Computed values

a-InGaZnO<sub>4</sub> (low density, 4.75 g/cc), O atom (bonded to 2 In, 1 Ga and 1 Zn; 3.13 Å from the defect) at an O vacancy (charge 0; the missing O was bonded to 3 In; nearest metals In at 1.7 Å, In at 1.9 Å, In at 2.0 Å, Zn at 3.1 Å and Zn at 3.4 Å) by HSE06 on r2SCAN geometries (remark: such values missed their lab check; a learned potential made the glass; the sign means little, as η is near 1) → ¹⁷O quadrupolar coupling constant C_Q 2.03 MHz
amorphous In-Ga-Zn oxide (In:Ga:Zn = 4:2:3), O atom (bonded to 2 In and 2 Zn; 3.10 Å from the defect) at an O vacancy (charge 0; the missing O was bonded to 2 In and 1 Ga; nearest metals Ga at 1.4 Å, In at 1.8 Å, In at 2.3 Å, Zn at 2.7 Å and Zn at 3.4 Å) by r2SCAN (remark: such values missed their lab check; a learned potential made the glass) → ¹⁷O quadrupolar coupling constant C_Q -1.88 MHz, electric-field-gradient (EFG) asymmetry η 0.60